Computed values

| Crystal | Space group | Theory | Formation energy [eV/atom] |
|---|---|---|---|
| Ag2CaMg10 | Fmmm | r²SCAN | -0.09 |
| AlRuSc2 | Fm-3m | r²SCAN | -0.56 |
| Cs2F5NaOZr | I4mm | r²SCAN | -3.37 |
| La6YRh4 | P1 | r²SCAN | -0.57 |
| Br8La2NaRb | P2/m | r2SCAN+rVV10 | -2.07 |
| ClNiSe2 | C2/m | r2SCAN+rVV10 | -0.45 |
| Co2LaTi2 | I4/mmm | r²SCAN | -0.09 |
| GeRhSr | P4/nmm | r2SCAN+rVV10 | -0.75 |
| NiPtZn3Sn2 | P63/mmc | r²SCAN | -0.33 |
| Ba2HO6Pu | P1 | r2SCAN+U | -2.58 |
| Al5Ge | Cmmm | r²SCAN | 0.10 |
| BiNaS4Sn2 | Fmm2 | r²SCAN | -0.63 |